Simulation summary

r2SCAN+rVV10 run on tetragonal Zr₃GeO₈ in #121 finished: crystal density = 6.01 g/cm^3, energy relative to competing phases = 0 meV/atom, cohesive energy = 7.07 eV/atom
r2SCAN+rVV10 run on orthorhombic PbSc₂Te₄ in #62 finished: crystal density = 6.28 g/cm^3, energy relative to competing phases = 22 meV/atom, cohesive energy = 4.20 eV/atom
DFT (r2SCAN) run on Si2(CN2)N2 in Aea2 finished: crystal density = 2.23 g/cm^3, energy relative to competing phases = 85 meV/atom, cohesive energy = 5.93 eV/atom
DFT (r2SCAN) run on monoclinic La₂Be₂O₅ in #15 finished: largest eigenvalue of κ_lat (r2SCAN, phonon BTE, T = 300 K) = 3.02 W/(m·K)
DFT (PBEsol) run on monoclinic Hf₆N₅ in #12 finished: average volume per atom = 12.4 Å^3/atom
rev-vdW-DF2 run on rhombohedral La₂O in #166 finished: average volume per atom = 25.1 Å^3/atom
r2SCAN+rVV10 run on orthorhombic BaTeS₃ in #62 finished: r2SCAN-BTE κ_l ∥ a at room temperature = 0.81 W/(m·K), b-axis lattice thermal conductivity at room temperature from the Boltzmann transport equation with r2SCAN = 0.73 W/(m·K), c-axis lattice thermal conductivity at room temperature from the Boltzmann transport equation with r2SCAN = 0.72 W/(m·K), phonon MFP at 50% of cumulative κ_L at room temperature from the Boltzmann transport equation with r2SCAN = 8.5 nm, κ_L (avg., isotopically pure, 300 K, r2SCAN-BTE) = 0.76 W/(m·K), τ_4ph⁻¹/τ_tot⁻¹ for heat-carrying modes (r2SCAN-BTE, T = 300 K) = 15.6 %
DFT (r2SCAN) run on trigonal Ti₄Al₂CO in #164, spin-orbit: if heavy finished: line resistivity at 8 nm linewidth and 300 K (square cross-section, r2SCAN with any spin-orbit coupling correction) = 41.9 μΩ·cm